DFT results

crystal; symmetry; system; functional; surface energy [J/m2]
HfZr₃C₂; R3̄m; (011̄2) face; r²SCAN; 1.89
BaMn₂O₃; Immm; (001) face; r²SCAN; 0.96
Ga₂TeSe₂; I4₁md; (110) face; r2SCAN+rVV10; 0.53
Ni₂V₄O₉; P1̄; (102̄) face; r²SCAN; 1.22
CuMg₂IrO₆; P1; (001) face; r²SCAN; 0.92
ZnMnSi2O6; P21/c; (10-1) surface; r²SCAN; 1.18
La2SnTe; I41/amd; (100) surface; r2SCAN+rVV10; 0.68
UVC₂; Pnma; (111) face; r²SCAN; 2.41
BaCdSe2; Pnma; (101) surface; r2SCAN+rVV10; 0.59
Hf₆Al₇; R3̄m; (011̄2) face; r²SCAN; 2.02
G-phase Hf₆Co₇Al₁₆; -; (111) face; r²SCAN; 2.05
Cu₃AsSe₂S₂; C2; (101) face; r²SCAN; 0.30